| formula | symmetry | system | method | separation of the tungsten–selenium neighbours most extended by the load at 0% applied tensile strain [Å] | separation of the tungsten–selenium neighbours most extended by the load at 1% applied tensile strain [Å] | separation of the tungsten–selenium neighbours most extended by the load at 2.5% applied tensile strain [Å] | separation of the tungsten–selenium neighbours most extended by the load at 5% applied tensile strain [Å] | separation of the tungsten–selenium neighbours most extended by the load at 7.5% applied tensile strain [Å] | separation of the tungsten–selenium neighbours most extended by the load at 10% applied tensile strain [Å] |
|---|---|---|---|---|---|---|---|---|---|
| hexagonal WSe2 | P6_3/mmc | 2H, tensile loading ∥ [10-10], uniaxial stress state | r2SCAN+rVV10 | 2.531 | 2.539 | 2.552 | 2.574 | 2.598 | 2.625 |